{"formula": "Mo2VC2(11-20) surface", "sg": "R-3m", "case": "film 7.4 angstroms in thickness", "xc": "r2SCAN+SOC", "density of states N(E) averaged over approximately EF ± 0.2 eV [states/eV per atom]": 0.684}
{"formula": "CuAu2Y3Mg3", "sg": "P-62m", "xc": "SCAN+rVV10", "density of states N(E) averaged over approximately EF ± 0.2 eV [states/eV per atom]": 0.742}
{"formula": "Ni3Au2In2", "sg": "R-3m", "case": "(0001) surface, 13.3 Å film", "xc": "WC", "density of states N(E) averaged over approximately EF ± 0.2 eV [states/eV per atom]": 0.542}
{"formula": "face-centered cubic Pt(311) surface", "case": "film 7.1 angstroms in thickness", "xc": "r2SCAN+SOC", "density of states N(E) averaged over approximately EF ± 0.2 eV [states/eV per atom]": 1.460}
{"formula": "GaNiZr4", "sg": "I422", "xc": "OFR2", "density of states N(E) averaged over approximately EF ± 0.2 eV [states/eV per atom]": 1.129}
{"formula": "Al3PtTi2(010) surface", "sg": "Cmmm", "case": "film 12.0 angstroms in thickness", "xc": "r2SCAN+SOC", "density of states N(E) averaged over approximately EF ± 0.2 eV [states/eV per atom]": 0.736}
{"formula": "Ag4Al3", "sg": "Cm", "xc": "mBEEF", "density of states N(E) averaged over approximately EF ± 0.2 eV [states/eV per atom]": 0.300}
{"formula": "Ga4Sr3", "sg": "Immm", "xc": "HSE06", "density of states N(E) averaged over approximately EF ± 0.2 eV [states/eV per atom]": 0.524}